Computed values

| compound | functional | remark | E$_{b}$ of the adatom relative to the free atom (negative = bound) [eV] |
|---|---|---|---|
| Mo monomer on a monolayer of Ta strained pseudomorphically to W(110) | DFT (PBEsol) | the same calculation in r2SCAN+rVV10 missed its lab check on metal adatoms; the added element's arrangement is assumed | -5.280 |
| single W adatom on the Ru_0.75Ta_0.25 top layer of Ru(0001) | DFT (PBEsol) | the same calculation in r2SCAN+rVV10 missed its lab check on metal adatoms; the added element's arrangement is assumed | -8.138 |
| single W adatom on the Ta_0.75In_0.25 top layer of Ta(110) | r2SCAN+rVV10 | this method missed its lab check on metal adatoms; the added element's arrangement is assumed | -5.793 |
| Al/Mo(110) (single adatom) | r2SCAN+rVV10 | this method missed its lab check on metal adatoms | -4.215 |
| single Ru adatom on the Cu_0.75Si_0.25 top layer of Cu(100) | DFT (PBEsol) | the same calculation in r2SCAN+rVV10 missed its lab check on metal adatoms; the adatom is metastable, as it's lower once it enters or rearranges the surface; functionals disagree on its spin; the added element's arrangement is assumed | -5.307 |
| single Ir adatom on a pseudomorphic Cu monolayer on Ir(111) | r2SCAN+rVV10 | this method missed its lab check on metal adatoms; the added element's arrangement is assumed | -4.787 |
| single Co adatom on Co(0001) at +1.5% biaxial strain | RPBE | the same calculation in r2SCAN+rVV10 missed its lab check on metal adatoms | -3.396 |
| single Ni atom adsorbed on the H-passivated Si(100)-2×1 surface with one H per dimer atom | rev-vdW-DF2 | the same calculation in r2SCAN+rVV10 missed its lab check on metal adatoms; the adatom is metastable, as it's lower once it enters or rearranges the surface; it lies within the top layers, so is no ordinary adatom; the program warned about an electronic state | -4.104 |
| a single W adatom on Ag(111) | RPBE | the same calculation in r2SCAN+rVV10 missed its lab check on metal adatoms | -1.851 |
| a single Ag adatom on monolayer MoS2 | rev-vdW-DF2 | the same calculation in r2SCAN+rVV10 missed its lab check on metal adatoms | -0.711 |
| single rhodium adatom on rhodium (111) with copper on a quarter of the top-layer lattice sites | r2SCAN+rVV10 | this method missed its lab check on metal adatoms; the program warned about an electronic state; the slab's magnetism may be an artefact; the added element's arrangement is assumed | -4.158 |